| crystal | space group | theory | bulk modulus B_0 [GPa] |
|---|---|---|---|
| tetragonal Rh4Pd4Zn6Te | P4mm | DFT (r2SCAN) | 156 |
| Ag11ScRuO4(PO4)3 | P1 | DFT (r2SCAN) | 61 |
| rhombohedral BSe | R-3m | r2SCAN+D4 | 49 |
| rhombohedral ScTiC | R-3m | DFT (r2SCAN) | 111 |
| orthorhombic TaGeAs | Pnma | DFT (r2SCAN) | 153 |
| triclinic RbHf4Ta2N9 | P-1 | DFT (r2SCAN) | 81 |
| tetragonal Cu2Zn3Br8 | P-4 | r2SCAN+rVV10 | 18 |
| Na3Ge3TaSi2O14 | P1 | DFT (r2SCAN) | 87 |
| orthorhombic TiFeB6 | Pmn21 | DFT (r2SCAN) | 267 |
| MnCr2O5 | Cmcm | r2SCAN+rVV10 | 199 |
| monoclinic SrV2F12 | C2/c | r2SCAN+U+rVV10 | 20 |
| TiPt2 | Immm | DFT (r2SCAN) | 234 |
| cubic OsTaO6 | Fm-3m | DFT (r2SCAN) | 236 |
| tetragonal HfZr2As3 | I4/mmm | DFT (r2SCAN) | 127 |
| orthorhombic ThMnSi | Pnma | DFT (r2SCAN) | 89 |
| triclinic TiTaC | P-1 | DFT (PBEsol) | 204 |